Computed values

We ran r2SCAN meta-GGA on LaSnGe [Cmcm] and found that its smallest germanium–germanium separation d_min is 2.56 Å, its smallest tin–tin separation d_min is 3.02 Å and its first-neighbor distance r(La–Ge) is 3.17 Å. When Ta4FeCo [#97] is calculated with r2SCAN meta-GGA, the first-neighbor distance r(Fe–Co) is 2.45 Å and the first-neighbor distance r(Ta–Fe) is 2.62 Å. We ran r²SCAN+rVV10 on Ba8Pt3Ag [R-3m] and found that its first-neighbor distance r(Ba–Pt) is 3.11 Å and its first-neighbor distance r(Ba–Ag) is 3.28 Å. When Ho2Nb3Ge4 [#62] is calculated with r2SCAN meta-GGA, the smallest germanium–germanium separation d_min is 2.60 Å, the first-neighbor distance r(Nb–Ge) is 2.63 Å and the first-neighbor distance r(Ho–Ge) is 2.84 Å. We ran r2SCAN meta-GGA on DyIrGe2 [Immm] and found that its first-neighbor distance r(Ir–Ge) is 2.45 Å, its smallest germanium–germanium separation d_min is 2.46 Å, its first-neighbor distance r(Dy–Ge) is 2.93 Å and its first-neighbor distance r(Dy–Ir) is 3.16 Å. We ran r2SCAN meta-GGA on Sr8Sn2Si [#12] and found that its first-neighbor distance r(Sr–Si) is 3.27 Å and its first-neighbor distance r(Sr–Sn) is 3.43 Å. When ZnAs2F8 [#15] is calculated with r²SCAN+rVV10, the first-neighbor distance r(As–F) is 1.76 Å and the first-neighbor distance r(Zn–F) is 1.96 Å. We ran r2SCAN meta-GGA on YNi9Cu2 [P4/mbm] and found that its smallest nickel–nickel separation d_min is 2.23 Å, its smallest copper–copper separation d_min is 2.56 Å and its first-neighbor distance r(Y–Ni) is 2.92 Å. We ran r²SCAN+U on EuCuP2O7 [#2] and found that its first-neighbor distance r(P–O) is 1.49 Å, its first-neighbor distance r(Cu–O) is 2.03 Å and its first-neighbor distance r(Eu–O) is 2.38 Å. We ran r2SCAN meta-GGA on CeHgV2O8 [#119] and found that its first-neighbor distance r(V–O) is 1.71 Å, its first-neighbor distance r(Ce–O) is 2.28 Å and its first-neighbor distance r(Hg–O) is 2.34 Å. We ran r2SCAN meta-GGA on Ag2Ga [Cmc21] and found that its first-neighbor distance r(Ag–Ga) is 2.67 Å. We ran r2SCAN meta-GGA on Na4MnNp3N8 [#2] and found that its first-neighbor distance r(Np–N) is 1.97 Å, its first-neighbor distance r(Mn–N) is 2.03 Å and its first-neighbor distance r(Na–N) is 2.45 Å. We ran r2SCAN meta-GGA on Ca5Ga2Al [#140] and found that its smallest gallium–gallium separation d_min is 2.46 Å, its first-neighbor distance r(Ca–Ga) is 3.17 Å and its first-neighbor distance r(Ca–Al) is 3.36 Å. When SrMg5Cu2 [Immm] is calculated with r2SCAN meta-GGA, the first-neighbor distance r(Mg–Cu) is 2.61 Å and the first-neighbor distance r(Sr–Cu) is 3.35 Å. When CdBeSe2 [P-4m2] is calculated with r2SCAN meta-GGA, the first-neighbor distance r(Be–Se) is 2.29 Å and the first-neighbor distance r(Cd–Se) is 2.62 Å. When Rh5Ir2Pt [#139] is calculated with r2SCAN meta-GGA, the first-neighbor distance r(Rh–Ir) is 2.67 Å and the first-neighbor distance r(Rh–Pt) is 2.70 Å. When RbZnPO4 [P21] is calculated with r2SCAN meta-GGA, the first-neighbor distance r(P–O) is 1.53 Å, the first-neighbor distance r(Zn–O) is 1.92 Å and the first-neighbor distance r(Rb–O) is 2.83 Å. When Rb7N12Se [#148] is calculated with r2SCAN meta-GGA, the smallest nitrogen–nitrogen separation d_min is 1.16 Å, the first-neighbor distance r(Rb–N) is 2.97 Å and the first-neighbor distance r(Rb–Se) is 3.36 Å. We ran r2SCAN meta-GGA on KCoIrS3 [#11] and found that its first-neighbor distance r(Co–S) is 2.23 Å, its first-neighbor distance r(Ir–S) is 2.37 Å and its first-neighbor distance r(K–S) is 3.16 Å. When Au8Sn2Ge [#12] is calculated with r2SCAN meta-GGA, the first-neighbor distance r(Au–Ge) is 2.59 Å, the smallest gold–gold separation d_min is 2.70 Å and the first-neighbor distance r(Au–Sn) is 2.79 Å. When CrTaMoO6 [#15] is calculated with r²SCAN+U, the first-neighbor distance r(Ta–O) is 1.94 Å, the first-neighbor distance r(Cr–O) is 1.98 Å and the first-neighbor distance r(Mo–O) is 2.03 Å. When SrNi4P2 [#65] is calculated with r2SCAN meta-GGA, the first-neighbor distance r(Ni–P) is 2.17 Å and the first-neighbor distance r(Sr–P) is 3.24 Å. When Rb2ZnPu3O12 [#2] is calculated with r²SCAN+U, the first-neighbor distance r(Pu–O) is 1.83 Å, the first-neighbor distance r(Zn–O) is 2.03 Å and the first-neighbor distance r(Rb–O) is 3.20 Å. We ran r²SCAN+rVV10 on KLi2Bi [#59] and found that its first-neighbor distance r(Li–Bi) is 2.86 Å and its first-neighbor distance r(K–Li) is 3.53 Å. We ran r2SCAN meta-GGA on Zr2Ni2Zn [Immm] and found that its smallest nickel–nickel separation d_min is 2.38 Å, its first-neighbor distance r(Ni–Zn) is 2.45 Å and its first-neighbor distance r(Zr–Ni) is 2.65 Å. When Ag3Zn2 [#15] is calculated with r2SCAN meta-GGA, the smallest zinc–zinc separation d_min is 2.72 Å and the first-neighbor distance r(Ag–Zn) is 2.73 Å. We ran r²SCAN+rVV10 on C4H6N4O2 [#63] and found that its first-neighbor distance r(H–N) is 1.03 Å, its first-neighbor distance r(C–H) is 1.09 Å and its first-neighbor distance r(C–O) is 1.25 Å. When Na2V(CO3)(PO4) [#4] is calculated with r²SCAN+U, the first-neighbor distance r(C–O) is 1.25 Å, the first-neighbor distance r(P–O) is 1.53 Å, the first-neighbor distance r(V–O) is 1.95 Å and the first-neighbor distance r(Na–O) is 2.25 Å. When ScNi5Al7 [#44] is calculated with r2SCAN meta-GGA, the first-neighbor distance r(Ni–Al) is 2.39 Å and the first-neighbor distance r(Sc–Al) is 2.78 Å. We ran r2SCAN meta-GGA on Y2Fe3Si5 [P4/mnc] and found that its first-neighbor distance r(Fe–Si) is 2.31 Å and its first-neighbor distance r(Y–Si) is 2.75 Å. We ran r2SCAN meta-GGA on Tm3Ir3Ga8 [Immm] and found that its smallest gallium–gallium separation d_min is 2.50 Å, its first-neighbor distance r(Ir–Ga) is 2.54 Å, its first-neighbor distance r(Tm–Ir) is 2.91 Å and its first-neighbor distance r(Tm–Ga) is 2.99 Å. We ran r²SCAN+rVV10 on Cs2CdPdCl6 [I4/mmm] and found that its first-neighbor distance r(Pd–Cl) is 2.33 Å, its first-neighbor distance r(Cd–Cl) is 2.42 Å and its first-neighbor distance r(Cs–Cl) is 3.60 Å.